DFT results

monoclinic Ga$_{4}$Rh$_{2}$Mg$_{3}$ in C2/m by DFT-r2SCAN → shortest Rh–Ga bond length 2.56 angstrom, shortest Mg–Rh bond length 2.64 angstrom, shortest Mg–Ga bond length 2.75 angstrom
monoclinic C$_{10}$H$_{15}$N$_{3}$O$_{2}$ in P2/c by r2SCAN+rVV10 → shortest H–N bond length 1.01 angstrom, shortest C–H bond length 1.08 angstrom, shortest O–N bond length 1.25 angstrom, shortest C–N bond length 1.35 angstrom
monoclinic InTmLa$_{2}$O$_{6}$ in P2$_{1}$/c by DFT-r2SCAN → shortest In–O bond length 2.17 angstrom, shortest Tm–O bond length 2.19 angstrom, shortest La–O bond length 2.37 angstrom
hexagonal In$_{3}$Ir$_{2}$RhY$_{3}$ in P-62m by DFT-r2SCAN → shortest Rh–In bond length 2.73 angstrom, shortest Ir–In bond length 2.84 angstrom, shortest Y–Ir bond length 2.99 angstrom
MgHf2Mo in P4/mmm by DFT-r2SCAN → shortest Hf–Mo bond length 2.84 angstrom, shortest Mg–Hf bond length 3.12 angstrom
orthorhombic TaBa$_{2}$O$_{5}$ in Pnma by DFT-r2SCAN → shortest Ta–O bond length 1.87 angstrom, shortest Ba–O bond length 2.63 angstrom
Y2CoSn4 in Amm2 by DFT-r2SCAN → shortest Co–Sn bond length 2.43 angstrom, shortest Sn–Sn bond length 2.94 angstrom, shortest Y–Sn bond length 3.20 angstrom
hexagonal AlSrGe in P6$_{3}$/mmc by DFT-r2SCAN → shortest Al–Ge bond length 2.51 angstrom, shortest Sr–Al bond length 3.29 angstrom, shortest Sr–Ge bond length 3.31 angstrom
triclinic C$_{22}$H$_{18}$ in P-1 by r2SCAN+rVV10 → shortest C–H bond length 1.08 angstrom, shortest C–C bond length 1.34 angstrom
KAlGe2O6 in C2/c by DFT-r2SCAN → shortest Ge–O bond length 1.72 angstrom, shortest Al–O bond length 1.73 angstrom, shortest K–O bond length 2.57 angstrom
NbNi4As2 in P42/mnm by DFT-r2SCAN → shortest Ni–As bond length 2.29 angstrom, shortest Nb–As bond length 2.78 angstrom
orthorhombic Mo$_{5}$W$_{6}$Zr in Immm by DFT-r2SCAN → shortest W–Mo bond length 2.70 angstrom, shortest Zr–W bond length 2.78 angstrom
trigonal BiCu$_{3}$ in P-3m1 by r2SCAN+rVV10 → shortest Cu–Cu bond length 2.41 angstrom, shortest Cu–Bi bond length 2.71 angstrom
monoclinic Cs$_{2}$SiTeSe$_{2}$ in C2/m by r2SCAN+rVV10 → shortest Si–Se bond length 2.22 angstrom, shortest Si–Te bond length 2.46 angstrom, shortest Cs–Se bond length 3.54 angstrom
La2CuAgSi2 in P-6m2 by DFT-r2SCAN → shortest Ag–Si bond length 2.52 angstrom, shortest Cu–Si bond length 2.52 angstrom, shortest La–Cu bond length 3.23 angstrom
triclinic C$_{10}$H$_{10}$O$_{4}$ in P-1 by r2SCAN+rVV10 → shortest C–H bond length 1.08 angstrom, shortest C–O bond length 1.22 angstrom, shortest C–C bond length 1.39 angstrom
monoclinic PbMo$_{3}$B$_{4}$O$_{12}$ in C2 by r2SCAN+U → shortest B–O bond length 1.34 angstrom, shortest Mo–O bond length 1.99 angstrom, shortest Pb–O bond length 2.50 angstrom
monoclinic MnPbKCl$_{5}$ in C2/c by r2SCAN+U+rVV10 → shortest Mn–Cl bond length 2.36 angstrom, shortest Pb–Cl bond length 2.79 angstrom, shortest K–Cl bond length 3.04 angstrom
triclinic MnFe$_{2}$(PO$_{4}$)$_{2}$·2H$_{2}$O in P-1 by r2SCAN+U → shortest H–O bond length 0.99 angstrom, shortest P–O bond length 1.53 angstrom, shortest Fe–O bond length 2.06 angstrom, shortest Mn–O bond length 2.12 angstrom
monoclinic PbKRbS$_{2}$ in C2/m by r2SCAN+rVV10 → shortest Pb–S bond length 2.57 angstrom, shortest K–S bond length 3.04 angstrom, shortest Rb–S bond length 3.22 angstrom
rhombohedral Zn$_{2}$NiLa in R3m by DFT-r2SCAN → shortest Ni–Zn bond length 2.47 angstrom, shortest Zn–Zn bond length 2.59 angstrom, shortest La–Ni bond length 2.74 angstrom
Hf3NbC4 in Cmmm by DFT-r2SCAN → shortest Nb–C bond length 2.27 angstrom, shortest Hf–C bond length 2.29 angstrom
triclinic VTi$_{2}$S$_{6}$ in P-1 by r2SCAN+rVV10 → shortest V–S bond length 2.27 angstrom, shortest Ti–S bond length 2.30 angstrom
RbNiI3 in P63/mmc by r2SCAN+U+rVV10 → shortest Ni–I bond length 2.77 angstrom, shortest Rb–I bond length 3.93 angstrom
Mg2Pd5ZnB2 in P4/mbm by DFT-r2SCAN → shortest Pd–B bond length 2.19 angstrom, shortest Mg–B bond length 2.62 angstrom, shortest Pd–Zn bond length 2.62 angstrom
orthorhombic Pd$_{2}$Ba$_{3}$As$_{3}$ in Cmcm by r2SCAN+rVV10 → shortest As–As bond length 2.51 angstrom, shortest Pd–As bond length 2.59 angstrom, shortest Ba–Pd bond length 3.23 angstrom, shortest Ba–As bond length 3.28 angstrom
V2Ga in I4/mmm by DFT-r2SCAN → shortest V–V bond length 2.57 angstrom, shortest V–Ga bond length 2.67 angstrom
Ba2LuOsO6 in Fm-3m by DFT-r2SCAN → shortest Os–O bond length 1.97 angstrom, shortest Lu–O bond length 2.18 angstrom, shortest Ba–O bond length 2.94 angstrom
Hf4ZnSnC2 in P-6m2 by DFT-r2SCAN → shortest Hf–C bond length 2.27 angstrom, shortest Hf–Zn bond length 2.96 angstrom, shortest Hf–Sn bond length 3.07 angstrom
monoclinic GeIrSe$_{4}$ in C2/m by r2SCAN+rVV10 → shortest Ir–Se bond length 2.46 angstrom, shortest Ge–Se bond length 2.54 angstrom
hexagonal Cr$_{2}$P in P-62m by DFT-r2SCAN → shortest Cr–P bond length 2.36 angstrom
Lu3O2F5 in Pnma by DFT-r2SCAN → shortest Lu–O bond length 2.16 angstrom, shortest Lu–F bond length 2.17 angstrom